Calculated properties

With PBE, we obtain for Mg6CdZnSe8 (space group C2/m) a heat of formation of -1.02 eV/atom. Calculations on LaBiAl2O6 (space group I-42m, no. 121) with SevenNet-0+D3(BJ) (machine-learned potential) yield a heat of formation of -2.83 eV/atom. Calculations on HfCrTiN3 (space group Imm2, no. 44) with r²SCAN (remark: doubtful: it includes the strain energy of another functional's geometry) yield a heat of formation of -1.56 eV/atom. Experiment gives MgO (periclase, Fm-3m) a formation enthalpy of -143.84 kcal/mol. Calculations on MgO (space group P4/mmm, no. 123) with LDA yield a heat of formation of -2.55 eV/atom. With PET-MAD-S 1.6 (machine-learned potential), we obtain for Na4Hg2SbAs (space group Amm2) a heat of formation of -0.32 eV/atom. Calculations on Pb2HfSnO6 (space group P4/mmm, no. 123) with optB88-vdW (remark: doubtful: it includes the strain energy of another functional's geometry) yield a heat of formation of -2.23 eV/atom. Calculations on TeMoO6 (space group P21/m) with LDA (remark: doubtful: it includes the strain energy of another functional's geometry) yield a heat of formation of -1.54 eV/atom. With PBE+D3(BJ), we obtain for InAlAsSb (space group P3m1) a heat of formation of -0.16 eV/atom. Calculations on K2NiF4-type Sr2MnO4 with WC (remark: doubtful: it includes the strain energy of another functional's geometry) yield a heat of formation of -2.73 eV/atom. Calculations on ordered Na0.5Li0.5IO3 (space group Pc, no. 7) with MACE-MPA-0 (machine-learned potential) yield a heat of formation of -1.12 eV/atom. Calculations on Ge5Si7 (space group P3m1, no. 156) with optB88-vdW (remark: doubtful: it includes the strain energy of another functional's geometry) yield a heat of formation of 0.03 eV/atom. In the lab, In2O3 (Ia-3) shows a formation enthalpy of -221.3 kcal/mol (298 K). Calculations on In2O3 (space group Pnma) with LDA yield a heat of formation of -1.75 eV/atom. With revTPSS, we obtain for ordered MgTe0.25Se0.75 (space group R3m, no. 160) a heat of formation of -1.20 eV/atom. With SCAN, we obtain for Ag2AlSn (space group P-6m2, no. 187) (remark: doubtful: it includes the strain energy of another functional's geometry) a heat of formation of 0.06 eV/atom. Calculations on NbMoAl10 (space group R-3, no. 148) with PBEsol yield a heat of formation of -0.25 eV/atom. Calculations on Ag2CuBi (space group Pmm2, no. 25) with r²SCAN (remark: doubtful: it includes the strain energy of another functional's geometry) yield a heat of formation of 0.18 eV/atom.